Simulation summary

At the r²SCAN+rVV10 level, H2O adsorbed on fluorinated β-Ga2O3(010), with 2.9 terminal F and 8.7 bridging F per nm² (coverage 0.73 per nm², intact) (remark: the surface is metastable, as it has a lower form) shows a length of the shortest adsorbate-to-surface O-Ga bond of 1.95 Å, a shortest H-bond distance r(H···F), adsorbate O-H donor of 1.55 Å and a largest O-H bond length change upon adsorption of 0.042 Å.